Computed values

amorphous phase of In-Ga-Zn-O with 5:1:6 cation stoichiometry, O atom (neighbours Ga at 1.89 Å (which has 5 O), Zn at 1.94 Å (4 O), Zn at 2.07 Å (5 O), In at 2.21 Å (5 O); 3.53 Å from the defect) at interstitial H (charge -1; as H on metal; nearest metals In at 1.9 Å, In at 1.9 Å, In at 2.8 Å, Zn at 3.0 Å and Zn at 3.2 Å) by HSE06 ΔSCF on r2SCAN geometries (remark: not checked against measurements; a learned potential made the glass; usually not the lowest form at this charge; without the cell's charged background, about 0.2 eV higher per unit of positive charge) → XPS chemical shift ΔEb of the O 1s level relative to its mean in the defect-free film 0.17 eV
gaseous HfCl2(OMe)2, name: dichlorodimethoxohafnium by B2GP-PLYP-D3(BJ)//ωB97X-D3(BJ) (remark: not checked against measurements) → vertical ionization energy 10.67 eV, adiabatic IE 10.18 eV, adiabatic electron affinity (EA_a) 0.05 eV, first VDE of the corresponding monoanion 1.84 eV
aqueous oxidation of the Si-Si bond of SiH2-SiH2 in the ring SiH2(SiH2)3 (a cluster model of amorphous silicon) by peracetic acid, microsolvated by 3 additional H2O, c(etchant) = 1 mol/L, oxidation in multiple steps by LC-ωPBE-D3(BJ)/SMD//B3LYP-D4 (remark: this method missed its lab check) → Gibbs free energy of association of the separated reactants into the reactant complex at 25 °C 25.0 kJ/mol, free energy of the intermediate before bond cleavage with respect to the isolated reactants at 25 °C 87.7 kJ/mol, G_rel of TS2 (Si–O formation, Si–Si and O–O scission, 2 × H transfer, 25 °C, zero at isolated reactants) 110.7 kJ/mol, G_rel of the product complex (25 °C, reference: infinitely separated reactants) -502.6 kJ/mol
LiIr (space group P-6m2, no. 187), r2SCAN lattice parameters and atomic positions by r2SCAN + Boltzmann transport with a constant relaxation time (remark: this method missed its lab check on Hall coefficients for a constant mean free path; so anisotropic that a polycrystal's value can lie far from the mean; numerically unsure, as it hardly conducts in one direction) → ordinary Hall coefficient for B ∥ a and ωcτ ≪ 1 at 295 K (RH < 0 for electrons) 4.47 ×10⁻¹⁰ m³/C, ordinary weak-field Hall coefficient at 295 K with the field along the c axis (negative for electron-like carriers) 1.69 ×10⁻¹⁰ m³/C, 295 K ordinary Hall coeff. (low field, avg. over directions, − for electrons, + for holes) 3.54 ×10⁻¹⁰ m³/C
amorphous InGaZnO4 of low density (5.24 g/cm³), O atom (bonded to 1 In, 1 Ga and 1 Zn at 1.84 to 2.11 Å), defect-free, quenched sample 4 by r²SCAN (remark: such values missed their lab check; a learned potential made the glass) → electric quadrupole coupling constant C_Q of the O-17 nucleus 5.85 MHz, EFG asymmetry parameter η 0.10
Zr5Sb3As (space group P63/mcm, no. 193), r2SCAN lattice parameters and atomic positions by HSE → average carrier speed at the Fermi level 4.40 ×10⁵ m/s
bare NiAl(110), full inhibitor layer of aniline (bound by aniline → C6H6N* + ½ H2), 0.92 nm² cell, 4.3 molecules per nm² by r2SCAN+rVV10 → largest gap diameter with the least tightly bound molecule missing 2.7 Å, fractional coverage based on van der Waals radii 0.98, largest opening diameter 0.6 Å, average elevation of the molecules' outermost atoms above the surface 6.2 Å
Cp adsorbed on Al-terminated θ-CuAl2(001) by rev-vdW-DF2 (remark: this method missed its lab check) → formation energy relative to CH4(g) and H2(g) 4.99 eV
the reaction SiClCH3* → CH3* + SiCl* on Si-terminated ZrSi2(021) (axes c < a < b) by r2SCAN+rVV10//rev-vdW-DF2 (remark: the same calculation in rev-vdW-DF2 missed its lab check) → barrier height from the adsorbed reactant to the transition state 1.46 eV
uncovered (111) face of CoSi2 with a terminal silicon–cobalt–silicon trilayer, Zn atom (in CH3Zn; bonded to C, and to Co of the surface) of reacted ZnMe2 (split into CH3Zn (on Co) and CH3 (on Si)), surface coverage 0.91 nm⁻² by r2SCAN+rVV10 (remark: other products may be lower) → zinc–carbon bond length 1.93 Å, adsorbate–substrate bond distance d(Zn–Co) 2.36 Å, vertical offset Δz from the highest non-H atom of the pre-adsorption surface 1.8 Å
one copper atom on an unsupported hexagonal BN monolayer with a 21.8° tilt boundary of five- and seven-membered rings, with N-N bonds by RPBE on r2SCAN+rVV10 geometries (remark: the same calculation in r2SCAN+rVV10 missed its lab check) → E_bind at the most favourable binding site, free-atom reference, positive when bound 0.33 eV, ΔETS for atom permeation, referenced to the gas-phase atom 1.72 eV, ΔE at the most stable site, relative to an adatom on the defect-free sheet -0.45 eV, energy difference between the penetration transition state and an adatom on the pristine sheet, positive if the transition state is higher 1.61 eV
the gas-phase dissociative ionization e⁻ + SiHBrI2 → SiHBrI⁺ + I + 2 e⁻ by r2SCAN-D4//ωB97X-D3(BJ) (remark: not checked against measurements) → thermochemical threshold at 0 K 10.50 eV
bare W(110), surface W atom (bonded to 10 W, and to Ge of the adsorbate; 0.1 Å above the adsorbate-free surface's top heavy atom) beside reacted GeH4 (split into GeH (on W) and 3 × H (on W)), coverage 0.88 per nm² by r2SCAN+rVV10 (remark: other products may be lower) → lower end of the W–W bond-length range 2.72 Å, W-W bond length (max) 3.19 Å, surface–adsorbate W–Ge bond length 2.95 Å
SiCl on the Si-terminated C49-TiSi2(021) surface (a < c < b) by RPBE//rev-vdW-DF2 (remark: the same calculation in rev-vdW-DF2 missed its lab check) → energy of formation from SiH4(g), HCl(g) and H2(g) -1.09 eV
OH/NH-covered β-Si3N4(0001), with 6.0 OH nm⁻² and 6.0 NH nm⁻², MoCl5 adsorbed on a full inhibitor layer of (dimethylamino)trimethylsilane (bound by SiMe3(NMe2) + H* → SiC3H9* + C2H7N; 2.0 per nm²), less one molecule per cell,, 1.50 nm² of surface per supercell by r2SCAN+rVV10 (remark: the slab has a lower form) → minimum Cl(molecule)–H(surface) distance 2.27 Å, minimum Mo(molecule)–O(surface) distance 2.21 Å, z-position of the precursor Mo relative to the top heavy atom of the undisturbed layer -0.1 Å, sum of the Bader net atomic charges over the adsorbed molecule -0.15 e
aqueous-phase Si–C bond cleavage by H2O in a Si(OSiH3)3-CH3 cluster model of low-k organosilicate glass, +3 explicit H2O, pure H2O, associative, not the lowest path found by DLPNO-CCSD(T)/CBS//B3LYP-D4 plus ωB97M-V/SMD solvation (remark: this method missed its lab check) → activation free energy at 25 °C (largest rise from the reactants or any earlier minimum) 226.5 kJ/mol
amorphous SiO2 with 4.1 OH/nm², (cyclopentadienyl)tris(dimethylamido)hafnium adsorbed on a full inhibitor layer of bis(dimethylamino)dimethylsilane (bound by SiMe2(NMe2)2 + H* → SiC4H12N* + C2H7N; 2.1 per nm²), 1.45 nm² of surface per supercell by r2SCAN+rVV10 (remark: one patch of a glass that a learned potential made; the slab has a lower form) → shortest H···H distance between the molecule and an inhibitor 2.27 Å, z-position of the precursor Hf relative to the top heavy atom of the undisturbed layer 1.7 Å, sum of the Bader net atomic charges over the adsorbed molecule 0.00 e
breaking of the Si-Ge bond in a cluster model of SiGe, Si(GeH3)3-GeH3, on reaction with F⁻ in the aqueous phase, extra explicit waters: 3, etchant: 1 M, mechanism: associative by ωB97M-V/C-PCM//B3LYP-D4 (remark: this method missed its lab check; no saddle was found, so a constrained structure stands in for it) → Gibbs energy at 25 °C of the second transition state, where the silicon–germanium bond breaks, referenced to infinitely separated reactants 87.2 kJ/mol
the reaction Si2H6* → SiH3SiH2* + H* on Mo(110) precovered with 2.7 N(CH3)2 per nm², 1.12 nm² cell by RPBE//rev-vdW-DF2 (remark: no saddle was found on the path; a reactant or product has no intact minimum; further bonds break past the saddle) → energy of the highest point on the proposed path relative to the gas-phase reactant 0.13 eV
adsorption structure of HfBr4 on bare, non-hydroxylated β-Mo2N(001), non-dissociative adsorption, θ = 0.69 nm⁻² by vdW-DF2 (remark: the same calculation in r2SCAN+rVV10 missed its lab check; the surface is metastable, as it has a lower form) → adsorption energy E_ads (negative = exothermic) -2.65 eV
hydrogen-occupied oxygen vacancy (one H) in a-In-Ga-Zn-O, metal atomic ratio In:Ga:Zn = 1:3:6, charge -1, with H bonded to Zn at 1.68 Å, Ga at 1.90 Å, Zn at 2.22 Å, and 2.42 Å from the nearest O by r²SCAN (remark: a learned potential made the glass; this method's wavenumbers just missed their lab check) → highest-frequency H vibrational mode (harmonic) 1369 cm⁻¹, Bader charge of the hydrogen atom -0.48 e
gaseous ZnF(OH)⁺, doublet, cation of: fluoro(hydroxo)zinc by ωB97X-D3(BJ) → Hirshfeld charge of the zinc atom 0.93 e, Hirshfeld charge of the fluorine atom -0.28 e, Hirshfeld charge on the OH ligand 0.35 e, Hirshfeld atomic spin population of zinc 0.03, Hirshfeld atomic spin population of fluorine 0.01, Hirshfeld spin population on the hydroxo ligand 0.97
wurtzite ZnO doped with 8.33% Be on the cation sites, (0001) thin film under -2% biaxial strain, one quasirandom Zn44Be4O48 supercell by GGA-PBEsol (remark: not checked against measurements) → static k value perpendicular to the c-axis at fixed strain 9.31, c-axis static dielectric constant, strain-clamped 10.10
P42/nmc tetragonal Hf0.5Zr0.5O2, La on 6.25% of cation sites, compensating O vacancies on 1.56% of O sites, fully relaxed Hf15Zr15La2O63 supercell, one special quasi-random structure by HSE06 on r2SCAN+rVV10 geometries (remark: not checked against measurements; the tetragonal cell is distorted, and is tetragonal only on average) → computed VBM–CBM gap (counting any defect levels) 5.64 eV
amorphous phase of In-Ga-Zn-O with 3:1:1 cation stoichiometry, O atom (bonded to 2 In and 1 Ga at 1.83 to 2.12 Å), defect-free, melt-quenched sample 2 by LAK on r2SCAN geometries (remark: such values missed their lab check; a learned potential made the glass) → electric quadrupole coupling constant C_Q of the O-17 nucleus 5.34 MHz
Si-O bond-breaking step in wet etching of SiO2 (modeled by the SiF3-OSiH3 cluster) by liquid water, 3 additional explicit water molecules, pure water, associative mechanism by ωB97M-V/SMD//B3LYP-D4 (remark: this method missed its lab check) → ΔEel(separated reactants → product complex) -34.7 kJ/mol
rutile-structured TiO2 with Ti-site Zr substitution (1 in 8 f.u.), coherent (110) epitaxy on IrO2, film symmetry Cm, indexed on the ideal rutile cell with a ≤ b by GGA-PBEsol (remark: not checked against measurements; for one orientation of the dopants; its symmetry isn't settled) → cell length a 4.518 Å, unit cell parameter b 4.518 Å, c-axis length 3.154 Å, cell volume divided by the number of formula units 32.19 Å³, largest absolute difference between a cell angle and 90° 0.4 deg
isolated neutral Ni–Hg diatomic system, pair energy minus the sum of the isolated-atom energies, lowest state found by scalar-relativistic MP2 (remark: not checked against measurements; far from CCSD(T), as second order isn't enough) → pair interaction energy at an interatomic distance of 2.2 Å -1.180 eV
aqueous cleavage of the Si-O bond of Si(CH3)3-OSi(OH)3 (a cluster model of a silylated oxide or low-k film) by water (helped by F⁻), explicit solvation by 3 extra waters, 1 molar etchant, direct channel, not via an adduct by ωB97M-V/SMD//B3LYP-D4 (remark: this method missed its lab check) → gas-phase electronic contribution to ΔG‡ at 25 °C -9.6 kJ/mol, continuum solvation contribution to ΔG‡ at 25 °C 53.6 kJ/mol, zero-point component ΔE_ZPE of the Gibbs activation energy at 25 °C 8.4 kJ/mol, thermal enthalpy component of the free energy barrier at 25 °C -3.6 kJ/mol, contribution of the entropy of activation to ΔG‡ at 25 °C (−TΔS‡) 63.4 kJ/mol
Nb-substituted 2H-WSe2 (P63/mmc, 12.5% of the W sublattice, 2.0×10²¹ dopants/cm³), layered crystal in bulk form, neutral dopant superlattice, r2SCAN+rVV10 cell parameters of the undoped host, SOC excluded by HSE06 on r2SCAN+rVV10 geometries (remark: this method missed its lab check) → rigid-band optical effective mass of the undoped host along the c axis at the same hole density 1.50 m₀, m*_opt ⊥ c (rigid-band model of the undoped host at the same hole density) 0.687 m₀
hydrogenated silicon nitride glass (SiN:H, H atomic fraction 20%) represented by Si44N62H26, reaction Si-H + H2O → Si-OH + H2 of one molecule with one Si-H bond, at one Si–H bond of length 1.48 Å chosen for a low saddle-point energy, with nearest neighbours 1 H and 3 N for the attacked atom and 1 Si for the leaving atom by rev-vdW-DF2 on r2SCAN+rVV10 geometries (remark: the same calculation in r2SCAN+rVV10 missed its lab check on reaction energies; the glass is a bond-switching model) → ΔE_rxn (vs. free molecule + empty glass, by-product removed to the gas phase, negative = favourable) -1.15 eV
amorphous In-Ga-Zn oxide (In:Ga:Zn = 4:2:3), O atom (bonded to 2 In and 2 Zn; 2.88 Å from the defect) at an O vacancy (charge 0; the missing O was bonded to 3 In and 1 Zn; nearest metals In at 1.9 Å, In at 2.2 Å, Zn at 2.3 Å, In at 2.3 Å and Zn at 3.2 Å) by r²SCAN (remark: such values missed their lab check; a learned potential made the glass; it may ionize in a larger cell) → electric quadrupole coupling constant C_Q of the O-17 nucleus 2.23 MHz, EFG asymmetry parameter η 0.52